Simulation summary

dried amorphous SiO2, with strained, exposed Si and 1.4 free OH per nm², O atom (bonded to C and Si, and to Si of the surface) of intact adsorbed SiMe3(OMe), coverage 0.69 per nm² by r2SCAN+rVV10 (remark: one small patch, and a learned potential made the glass; the surface is metastable, as it has a lower form) => O-C bond distance 1.47 Å, O-Si bond distance 1.75 Å, length of the O-Si bond to the substrate 1.81 Å, vertical distance above the highest heavy atom of the adsorbate-free surface 0.1 Å
hydroxylated m-HfO2(-111) slab with 2.3 singly coordinated and 2.3 bridge-bonded OH groups per nm² of surface, O atom (bonded to C and Si, and to Hf of the surface; one of 2 alike) of intact adsorbed Si(OEt)4, adsorbed at an areal density of 0.76/nm² by r2SCAN+rVV10 => O-C bond distance 1.44 Å, O-Si bond distance 1.79 Å, length of the O-Hf bond to the substrate 2.21 Å, vertical distance above the highest heavy atom of the adsorbate-free surface 0.4 Å
bare Si(100) in the p(2×2) buckled-dimer reconstruction, O atom (bonded to C, and to Si of the surface) of intact adsorbed acetone, adsorbed at an areal density of 0.85/nm² by r2SCAN+rVV10 => O-C bond distance 1.47 Å, length of the O-Si bond to the substrate 1.69 Å, vertical distance above the highest heavy atom of the adsorbate-free surface 1.3 Å